{"formula": "gaseous BFI", "case": "name: fluoroiodoboron", "xc": "PBE0-D3(BJ)//ωB97X-D3(BJ)", "remark": "not checked against measurements", "vertical ionisation energy (VIE) [eV]": 8.84, "vertical electron affinity [eV]": 0.88, "adiabatic electron affinity (AEA) [eV]": 1.76, "first VDE of the corresponding monoanion [eV]": 3.00}